## Pt₃SSe₂Te₃ (P3m1)
rVV10 results
remark: without LO-TO splitting
maximum zone-center phonon frequency (no LO-TO splitting): 255 cm^-1

## ZnInGe (P4/nmm)
PET-OMAD-S (machine-learned potential) results
ΔHf: 0.12 eV per atom

## TaSnSSe₃ (P3m1)
RPA@r2SCAN results
ΔHf: -0.54 eV per atom

## AuCd₂AlSe₄ (I4̄2m)
N12 results
bulk modulus B0: 56 GPa